* Ti₃W₃Al₂C₄ [P3m1]: DFT (PBEsol) formation energy from the elements -0.46 eV atom⁻¹
* Al₂SnI₂Br₄ [P1]: rev-vdW-DF2 formation energy from the elements -1.03 eV atom⁻¹
* Sc8Fe2InGa5 [I4/mmm]: DFT-LDA (remark: doubtful: it includes the strain energy of another functional's geometry) formation energy from the elements -0.54 eV atom⁻¹
* TiTaNbRh [P4mm]: DFT-LDA (remark: doubtful: it includes the strain energy of another functional's geometry) formation energy from the elements -0.33 eV atom⁻¹
* Bi₃Sb₃S₂Te₇ [P1], 2D sheet, 1-layer: rVV10 formation energy from the elements -0.12 eV atom⁻¹
* YAl₃N₄ [Pm3̄m]: PET-OMat-S (machine-learned potential) formation energy from the elements -0.97 eV atom⁻¹
* Fr₂AsOF₅ [I4mm]: HSE06 hybrid DFT formation energy from the elements -2.41 eV atom⁻¹
* FePtCuNi2 [Pm]: DFT (PBEsol) formation energy from the elements 0.04 eV atom⁻¹
* Sc₂Au₄ZnGa [R3̄m]: DFT (PBEsol) formation energy from the elements -0.64 eV atom⁻¹
* Sc2AsSb [R-3m]: DFT (PBEsol) formation energy from the elements -1.19 eV atom⁻¹
* Fe₁₀SnPb [C2/m]: r2SCAN meta-GGA (remark: doubtful: it includes the strain energy of another functional's geometry) formation energy from the elements 0.18 eV atom⁻¹
* W₂S₃Te [P2/m]: rev-vdW-DF2 formation energy from the elements -0.71 eV atom⁻¹
* Sr₃In₂Sn₂ [Immm]: r2SCAN meta-GGA formation energy from the elements -0.69 eV atom⁻¹
* K₂CoF₆ [Fm3̄m]: r2SCAN meta-GGA formation energy from the elements -2.49 eV atom⁻¹
* FeNi₂ [P6̄2m]: r2SCAN meta-GGA (remark: doubtful: it includes the strain energy of another functional's geometry) formation energy from the elements -0.02 eV atom⁻¹
* Ti₂Mo₂AlC₃ [P3m1]: SevenNet-0 (machine-learned potential) formation energy from the elements -0.56 eV atom⁻¹
* In5GaSe3S3 [Cm], sheet, 1 layer: optPBE-vdW (remark: doubtful: it includes the strain energy of another functional's geometry) formation energy from the elements -0.50 eV atom⁻¹
* La₂RhPdGe₄ [Amm2]: MACE-MPA-0 (machine-learned potential) formation energy from the elements -0.86 eV atom⁻¹
* Sc₄Pd₂Ag [R3̄m]: DFT (PBEsol) formation energy from the elements -0.54 eV atom⁻¹
* Ni₃GeTe₂ [P6₃/mmc]: rMS-RPBEl (remark: doubtful: it includes the strain energy of another functional's geometry) formation energy from the elements -0.30 eV atom⁻¹
* CoPd₂PtSe₆ [R3̄]: r2SCAN meta-GGA formation energy from the elements -0.26 eV atom⁻¹
* Ni₆Ag₂SnPb₁₁ [Pm]: DFT-LDA (remark: doubtful: it includes the strain energy of another functional's geometry) formation energy from the elements 0.18 eV atom⁻¹
* BaSrAu4 [P6/mmm]: PET-OMat-S (machine-learned potential) formation energy from the elements -0.76 eV atom⁻¹
* Ca2Rh2Fe2AsP3 [C2]: SevenNet-l3i5 (machine-learned potential) formation energy from the elements -0.84 eV atom⁻¹
* HfNb₇C₆Si₂ [P3m1]: HSE06 hybrid DFT formation energy from the elements -0.71 eV atom⁻¹
* CsPbTlCl6 [P312]: r2SCAN meta-GGA formation energy from the elements -1.36 eV atom⁻¹
* HgZn₄S₄Se [Imm2]: DFT (PBEsol) formation energy from the elements -0.64 eV atom⁻¹
* Zr4PtAg [P4/mmm]: HSE06 hybrid DFT (remark: doubtful: it includes the strain energy of another functional's geometry) formation energy from the elements -0.46 eV atom⁻¹
* HgZn4S3Te2 [Cm]: r2SCAN meta-GGA formation energy from the elements -0.66 eV atom⁻¹
* Y3Se2 [R-3c]: r²SCAN+D3(BJ)-ATM formation energy from the elements -1.55 eV atom⁻¹
* Au4Ag2Li3 [C2/m]: PET-OMAD-S (machine-learned potential) formation energy from the elements -0.33 eV atom⁻¹
* In2Al2BAs5 [R3m]: HSE06 hybrid DFT (remark: doubtful: it includes the strain energy of another functional's geometry) formation energy from the elements -0.20 eV atom⁻¹